Simulation summary

RPBE predicts that interstitial B at the Σ5 (310)[001] symmetric tilt grain boundary in fluorite NiSi2 (0.92 nm² per solute atom) (remark: not checked against measurements; on the faces it's nearly two separate defects; the fracture surfaces are metastable; the cut leaves faces that lie above the crystal's plain ones) has a Rice-Wang change in the work of separation per solute atom (negative if embrittling) (solute at its most stable site on either fracture surface) of -0.15 eV.
r2SCAN gives O at the Σ19 (116) symmetric tilt grain boundary about [1-10] in bcc W (0.62 nm² per solute atom) (remark: only its sign was checked against measurements; the host has moments that may be an artifact) a Rice-Wang change in the work of separation per solute atom (negative if embrittling) (solute left where the cleavage finds it) of -1.41 eV and a change in the work of separation per area (solute left where the cleavage finds it) of -0.36 J/m².
RPBE predicts that P substituting for Al at the coincidence interface of NiAl(110) with N-terminated wurtzite AlN(000-1) (one solute atom per 0.93 nm², matched at 8:11 surface cells, rotated by 12.4°, AlN strained by 3.7% and -2.7%) (remark: the same calculation in r2SCAN missed its lab check; an idealized interface, with no sites tried inside the AlN; the conductor would break within itself first) has a Rice-Wang change in the work of separation per solute atom (negative if embrittling) (solute on the NiAl fracture surface) of -0.70 eV.
r2SCAN predicts that Pb at the Cu(111)/β-Si3N4(0001) coincidence interface (interfacial solute density of one atom per 0.50 nm², 9:1 surface cells in coincidence at 0°, Si3N4 side strained by -0.3% and -0.3%) (remark: this method missed its lab check; an idealized interface, with no sites tried inside the Si3N4; the conductor would break within itself first; the fracture surfaces are metastable) has a Rice-Wang change in the work of separation per solute atom (negative if embrittling) (solute on the Cu fracture surface) of -1.81 eV and a change in the work of separation per area (solute on the Cu fracture surface) of -0.58 J/m².
RPBE gives Ga segregant at the O-terminated Mo(110)/SiO2(0001) coincidence interface (SiO2 as α-quartz) (interfacial solute density of one atom per 1.19 nm², 17:6 surface cells in coincidence at 4.7°, SiO2 side strained by -0.9% and -4.3%) (remark: the same calculation in r2SCAN missed its lab check; an idealized interface, with no sites tried inside the SiO2; the partner has distorted; the conductor would break within itself first; the fracture surfaces are metastable; the bare oxygen-rich face may have a lower form) a Rice-Wang change in the work of separation per solute atom (negative if embrittling) (solute on the Mo fracture surface) of -2.09 eV.
PBEsol gives the Zn_Ti substitutional defect at the (113) twin boundary in C54-type TiSi2 (one impurity atom per 0.72 nm², a being the shortest cell edge and c the longest) (remark: not checked against measurements; the fracture surfaces are metastable) a Rice-Wang change in the work of separation per solute atom (negative if embrittling) (solute left where the cleavage finds it) of -0.63 eV.
RPBE gives Mg at the Σ7 symmetric tilt GB with (321) boundary plane and [-111] rotation axis in fcc Ir (0.83 nm² per solute atom) (remark: only its sign in r2SCAN was checked against measurements) a Rice-Wang change in the work of separation per solute atom (negative if embrittling) (solute at its most stable site on either fracture surface) of -1.25 eV.
RPBE gives the Ti-for-Al substitution at the coincidence-type interphase boundary between (110)-oriented NiAl and (0001)-oriented Ru (interfacial solute density of one atom per 0.93 nm², 8:15 surface cells in coincidence at 30°, ruthenium layer strained by -0.2% and -2.2%) (remark: the same calculation in r2SCAN missed its lab check; an idealized interface, with no sites tried inside the Ru; the conductor would break within itself first) a Rice-Wang change in the work of separation per solute atom (negative if embrittling) (solute on the Ru fracture surface) of 1.54 eV.
PBEsol gives Zr at the Cu(111)/α-Al2O3(0001) coincidence interface with Al-terminated α-Al2O3 (interfacial solute density of one atom per 0.72 nm², 13:4 surface cells in coincidence at 13.9°, Al2O3 side strained by -4.2% and -4.2%) (remark: the same calculation in r2SCAN missed its lab check; an idealized interface, with no sites tried inside the Al2O3; the cell's two interfaces act on each other across the thin layer; the fracture surfaces are metastable) a Rice-Wang change in the work of separation per solute atom (negative if embrittling) (solute on the Cu fracture surface) of 1.43 eV.
r2SCAN gives bromine solute at the Σ5 (210)[001] coincidence-site-lattice symmetric tilt boundary in bcc molybdenum (0.89 nm² per solute atom) (remark: only its sign was checked against measurements) a Rice-Wang change in the work of separation per solute atom (negative if embrittling) (solute left where the cleavage finds it) of -4.18 eV and a change in the work of separation per area (solute left where the cleavage finds it) of -0.75 J/m².
PBEsol gives phosphorus substituted on a Si site at the CSL interface between C54-type TiSi2(001) and Ti-terminated TiN(111) (one solute atom per 1.38 nm², matched at 7:19 surface cells, rotated by 4.2°, TiN strained by -3.1% and -3.6%, with a the shortest axis and c the longest) (remark: the same calculation in r2SCAN missed its lab check; an idealized interface, with no sites tried inside the TiN; the host has moments that may be an artifact; the interface was relaxed in a higher electronic state; the conductor would break within itself first) a Rice-Wang change in the work of separation per solute atom (negative if embrittling) (solute on the TiSi2 fracture surface) of 0.42 eV.
RPBE gives interstitial N at the coincidence interface of Si-terminated NiSi2(111) with N-terminated TiN(111) (interfacial solute density of one atom per 0.88 nm², 7:12 surface cells in coincidence at 10.9°, TiN side strained by -2.8% and -2.8%) (remark: the same calculation in r2SCAN missed its lab check; an idealized interface, with no sites tried inside the TiN; the fracture surfaces are metastable; the conductor would break within itself first) a Rice-Wang change in the work of separation per solute atom (negative if embrittling) (solute on the TiN fracture surface) of 0.20 eV.
PBEsol gives Ta-for-Si substitution at the (211) twin boundary in C11b MoSi2 (0.85 nm² per solute atom) (remark: not checked against measurements) a Rice-Wang change in the work of separation per solute atom (negative if embrittling) (solute at its most stable site on either fracture surface) of 0.72 eV.
r2SCAN predicts that Ni-doped Σ3 (111)[1-10] symmetric tilt grain boundary of fcc Al (0.83 nm² per solute atom) (remark: only its sign was checked against measurements; may depend on the cell's size) has a Rice-Wang change in the work of separation per solute atom (negative if embrittling) (solute at its most stable site on either fracture surface) of 0.06 eV and a change in the work of separation per area (solute at its most stable site on either fracture surface) of 0.01 J/m².
r2SCAN+rVV10 gives Ti at the coincidence interface of Cu(111) with two sheets of 2H-MoS2 (interfacial solute density of one atom per 1.04 nm², 19:12 surface cells in coincidence at 6.6°, MoS2 side strained by -0.2% and -0.2%) (remark: the same calculation in r2SCAN missed its lab check; an idealized interface, with no sites tried inside the MoS2; includes a transfer of charge that parted faces wouldn't have) a Rice-Wang change in the work of separation per solute atom (negative if embrittling) (solute on the MoS2 fracture surface) of 3.01 eV and a change in the work of separation per area (solute on the MoS2 fracture surface) of 0.46 J/m².
PBEsol gives platinum at the commensurate interface between Cu(111) and the Ta-terminated (0001) surface of trigonal Ta2N (interfacial solute density of one atom per 0.72 nm², 13:9 surface cells in coincidence at 13.9°, Ta2N side strained by -1.2% and -1.2%) (remark: the same calculation in r2SCAN missed its lab check; an idealized interface, with no sites tried inside the Ta2N; the conductor would break within itself first) a Rice-Wang change in the work of separation per solute atom (negative if embrittling) (solute on the Ta2N fracture surface) of -0.23 eV.